In experiments on GaSe (phase not stated), the formation enthalpy is -145 kJ/mol (single crystal, 298.15 K, combustion and synthesis calorimetry).
Task: estimate the vdW-DF-cx result for β-GaSe [P63/mmc].
Answer: ΔHf -0.5 eV atom⁻¹

Task: estimate the r2SCAN meta-GGA result for Al2GeO5 [Cmcm].
Answer: ΔHf -2.7 eV atom⁻¹

Task: estimate the r2SCAN meta-GGA result for Al₃ILi₄Te₆ [#146].
Answer: ΔHf -0.9 eV atom⁻¹

Task: estimate the HSE06 hybrid DFT result for B₆CuSi [#64].
Answer: ΔHf 0.0 eV atom⁻¹